Formula	Symmetry	Theory	Remark	Result
NaCl-type neodymium monotelluride (100)	-	r2SCAN	on (100), next to Nd	H2O dissociation barrier starting from the gas-phase molecule at the r2SCAN level 0.64 eV; Ea(H2O* dissociation, r2SCAN) 1.33 eV; r2SCAN transition-state energy for H2O dissociation 0.637 eV
CaCu2Si	P2_1/c, monoclinic	r2SCAN	-	bulk elastic modulus 86 GPa